At the r2SCAN with HSE06 band edges level, the H_i defect in M'-LuTaO4 (P2/c) shows a transition level above valence band (+1/-1) of 4.08 eV and a transition level below conduction band (+1/-1) of 1.67 eV.
According to PBE0, the H_i–P_Si center in zircon-type ZrSiO4 has a transition level above valence band (+2/0) of 4.66 eV and a transition level above valence band (0/-2) of 6.22 eV.